{"compound": "C6H5N3OS", "space_group": "P21", "method": "r²SCAN+rVV10", "mean Bader charge (C) [e]": 0.61, "mean Bader charge (H) [e]": 0.12, "mean Bader charge (O) [e]": -1.20, "mean Bader charge (N) [e]": -1.31, "mean Bader charge (S) [e]": 0.87}
{"compound": "C₁₆H₁₄OS", "space_group": "Pc, #7", "method": "r²SCAN+rVV10", "mean Bader charge (C) [e]": 0.01, "mean Bader charge (H) [e]": 0.06, "mean Bader charge (O) [e]": -1.17, "mean Bader charge (S) [e]": 0.21}
{"compound": "TaEuK₅P₄", "space_group": "Cc, #9", "method": "r²SCAN+rVV10", "mean Bader charge (K) [e]": 0.75, "mean Bader charge (Eu) [e]": 1.38, "mean Bader charge (Ta) [e]": 1.53, "mean Bader charge (P) [e]": -1.66}
{"compound": "La₄GeS₂", "space_group": "Cmcm, #63", "method": "r²SCAN+rVV10", "mean Bader charge (La) [e]": 1.30, "mean Bader charge (Ge) [e]": -1.99, "mean Bader charge (S) [e]": -1.60}
{"compound": "Sn₄Ti₆Pa", "space_group": "R3̄m, #166", "method": "DFT-r2SCAN", "mean Bader charge (Pa) [e]": 1.34, "mean Bader charge (Ti) [e]": 0.82, "mean Bader charge (Sn) [e]": -1.57}
{"compound": "NbRuPt2", "space_group": "P4/mmm", "method": "DFT-r2SCAN", "mean Bader charge (Nb) [e]": 1.59, "mean Bader charge (Ru) [e]": -0.14, "mean Bader charge (Pt) [e]": -0.73}
{"compound": "CrYbF₅", "space_group": "C2/c, #15", "method": "r²SCAN+U", "mean Bader charge (Yb) [e]": 2.03, "mean Bader charge (Cr) [e]": 1.89, "mean Bader charge (F) [e]": -0.78}
{"compound": "AuTa₃", "space_group": "P4/mmm, #123", "method": "DFT-r2SCAN", "mean Bader charge (Ta) [e]": 0.47, "mean Bader charge (Au) [e]": -1.41}
{"compound": "Hf6ZnIn5", "space_group": "Cmmm", "method": "DFT-r2SCAN", "mean Bader charge (Hf) [e]": 0.81, "mean Bader charge (Zn) [e]": -0.72, "mean Bader charge (In) [e]": -0.83}
{"compound": "NiCo₃Y₄", "space_group": "Pmm2, #25", "method": "DFT-r2SCAN", "mean Bader charge (Y) [e]": 1.49, "mean Bader charge (Co) [e]": -1.46, "mean Bader charge (Ni) [e]": -1.56}
{"compound": "Pt₈Si", "space_group": "I4/mmm, #139", "method": "DFT-r2SCAN", "mean Bader charge (Pt) [e]": -0.14, "mean Bader charge (Si) [e]": 1.11}
{"compound": "NiZnP₂O₇", "space_group": "P1̄, #2", "method": "r²SCAN+U", "mean Bader charge (Zn) [e]": 1.47, "mean Bader charge (Ni) [e]": 1.43, "mean Bader charge (P) [e]": 3.90, "mean Bader charge (O) [e]": -1.53}
{"compound": "Sc2Fe2B2C", "space_group": "C2/m", "method": "DFT-r2SCAN", "mean Bader charge (Sc) [e]": 1.68, "mean Bader charge (Fe) [e]": -0.01, "mean Bader charge (B) [e]": -0.92, "mean Bader charge (C) [e]": -1.50}
{"compound": "Na3In2RhO6", "space_group": "C2/m", "method": "DFT-r2SCAN", "mean Bader charge (Na) [e]": 0.87, "mean Bader charge (In) [e]": 1.87, "mean Bader charge (Rh) [e]": 1.27, "mean Bader charge (O) [e]": -1.27}
{"compound": "CuPt₂Mg", "space_group": "I4/mmm, #139", "method": "DFT-r2SCAN", "mean Bader charge (Mg) [e]": 1.64, "mean Bader charge (Pt) [e]": -0.93, "mean Bader charge (Cu) [e]": 0.22}
{"compound": "Au₆Ba₂Ge", "space_group": "P3̄m1, #164", "method": "DFT-r2SCAN", "mean Bader charge (Ba) [e]": 1.35, "mean Bader charge (Au) [e]": -0.49, "mean Bader charge (Ge) [e]": 0.23}